Calculated properties

rhombohedral C₂O₂Zr₃(0001) slab [No. 166]
functional: r2SCAN meta-GGA
workfunction: 4.82 eV

orthorhombic Ca₅Ge₃La(010) slab [No. 44]
functional: r2SCAN meta-GGA
workfunction: 2.30 eV

cubic Al₂IrLi(221) slab [No. 225]
functional: r2SCAN meta-GGA
workfunction: 3.88 eV

tetragonal PZr₃(100) slab [No. 86]
functional: r2SCAN meta-GGA
workfunction: 3.34 eV

tetragonal Sb₂SiV₄(110) slab [No. 140]
functional: DFT (PBEsol)
workfunction: 4.80 eV

hexagonal B₂Co₃Zn(101̄0) slab [No. 191], spin polarisation off
functional: r2SCAN meta-GGA
workfunction: 4.33 eV

rhombohedral CaGdO₂(101̄4) slab [No. 166]
functional: r2SCAN meta-GGA
workfunction: 2.91 eV

orthorhombic Ir₂Ru₃V(110) slab [No. 63]
functional: r2SCAN meta-GGA
workfunction: 4.85 eV

cubic AcGe₃Rh(110) slab [No. 223]
functional: r2SCAN meta-GGA
workfunction: 3.54 eV

Hf2TiMo3C6 [P63/mcm], (11-20) surface
functional: r2SCAN meta-GGA
workfunction: 3.73 eV

tsumoite (BiTe), (0001) face
functional: r2SCAN meta-GGA
workfunction: 4.60 eV

TbVSi [P4/nmm], (001) surface
functional: r2SCAN meta-GGA
workfunction: 2.68 eV

tetragonal AgH₃HfZr(103) slab [No. 129]
functional: r2SCAN meta-GGA
workfunction: 4.07 eV

triclinic La₄N₃₉Ti₂₆(001) slab [No. 2]
functional: r2SCAN meta-GGA
workfunction: 2.88 eV

L12 AlZr₃(110) slab
functional: r2SCAN meta-GGA
workfunction: 3.86 eV

orthorhombic BaS₄Th₂(001) slab [No. 63]
functional: r2SCAN meta-GGA
workfunction: 3.01 eV

orthorhombic BCr(130) slab
functional: r2SCAN meta-GGA
workfunction: 4.99 eV
expt.: BCr (Cmcm): work function 3.03 eV (298 K)

rhombohedral C₂NaZr₆(0001) slab [No. 166]
functional: r2SCAN meta-GGA
workfunction: 3.12 eV

ScTa4C4 [I4/m], (001) surface
functional: r2SCAN meta-GGA
workfunction: 3.55 eV

TiAl2Si [I4/mmm], (112) surface
functional: r2SCAN meta-GGA
workfunction: 4.26 eV

Fe3NiAl4 [Pmma], (001) surface
functional: r2SCAN meta-GGA
workfunction: 4.61 eV

rhombohedral C₄Pt₂Ti₃W₂(0001) slab [No. 166]
functional: r2SCAN meta-GGA
workfunction: 4.75 eV

Ba4Tb8Rh14Ir9 [P2/m], (001) surface
functional: r2SCAN meta-GGA
workfunction: 2.00 eV

monoclinic AgBi₂Te₄(001) slab [No. 12]
functional: r2SCAN+rVV10
workfunction: 5.48 eV

monoclinic Cu₁₁Ge₃NiSb(101) slab [No. 11], spin polarisation off
functional: r2SCAN meta-GGA
workfunction: 4.56 eV

BaCoGa6 [P4/mmm], (111) surface
functional: r2SCAN meta-GGA
workfunction: 3.25 eV

monoclinic NbOsTi₄(112̄) slab [No. 12]
functional: r2SCAN meta-GGA
workfunction: 4.42 eV

tetragonal AlRu₂Si(110) slab [No. 123]
functional: r2SCAN meta-GGA
workfunction: 4.76 eV

orthorhombic Ge₃RhRu₂(310) slab [No. 19]
functional: r2SCAN meta-GGA
workfunction: 5.04 eV

orthorhombic AlAu(110) slab [No. 62]
functional: DFT-LDA
workfunction: 4.60 eV

trigonal B₅Nb₂PtRe(0001) slab [No. 164]
functional: r2SCAN meta-GGA
workfunction: 5.13 eV

orthorhombic HfP₄Sc₃(201) slab [No. 65]
functional: r2SCAN meta-GGA
workfunction: 3.89 eV